DFT results

Q: What does GGA-PBE give for Al₂InN₃(101̄0) surface (space group P3̄m1) (5.2 Å thick layer)?
A: The work function is 3.82 eV.

Task: estimate the GGA-PBE result for CoNiGeSi(100) surface (space group P2₁) (9.2 Å thick layer).
Answer: work function 4.66 eV

Task: estimate the r²SCAN result for the (010) surface of Ti2CN (space group C2/m) (6.0 Å film).
Answer: work function 3.63 eV

Q: What does GGA-PBE give for a film, in (110) orientation, of HfRu (thickness ≈ 9 Å, Ti substituted for the outermost Hf)?
A: The work function is 4.43 eV.

Task: estimate the GGA-PBEsol result for HfCoNiSi₂(100) surface (space group I4̄m2) (5.5 Å thick layer).
Answer: work function 4.66 eV

Task: estimate the LDA result for a film, in (110) orientation, of Au₅Ag (≈8-Å-thick layer, film plane {210} in the underlying cubic frame).
Answer: work function 5.10 eV

Task: estimate the GGA-PBE result for Nb₂C(112̄0) surface (space group P3̄m1) (7.8 Å thick layer).
Answer: work function 3.37 eV

Task: estimate the PBE+D3(BJ) result for a sheet of HfSeTe (space group P3m1) (2 layers) (remark: doubtful).
Answer: work function 4.75 eV

Q: What does r²SCAN give for the (010) surface of Zr2SiGe (space group P21/m) (5.8 Å film)?
A: The work function is 3.75 eV.

Q: What does GGA-PBE give for a film, in (100) orientation, of RuP (~8 Å thick)?
A: The work function is 4.90 eV.

Q: What does PBE+D3(BJ) give for an ultrathin sheet of alpha-AgF₂ (2-layer slab)?
A: The work function is 6.87 eV.

Task: estimate the PW91 result for the (11-20) surface of ScInAlN3 (space group P3m1) (4.7 Å film).
Answer: work function 4.35 eV

Q: What does r²SCAN give for a film, in (100) orientation, of Fe₄Ni (≈12-Å-thick layer, film plane {211} in the underlying cubic frame)?
A: The work function is 3.96 eV.

Q: What does GGA-PBEsol give for a film, in (111) orientation, of Ta (thickness ≈ 10 Å, Nb substituted for the outermost Ta)?
A: The work function is 3.80 eV.

Task: estimate the RPBE result for a film, in (100) orientation, of IrO₂ (~11 Å thick).
Answer: work function 5.89 eV

Task: estimate the GGA-PBE result for the (100) surface of HfTiN (space group Pmn21) (7.9 Å film).
Answer: work function 3.22 eV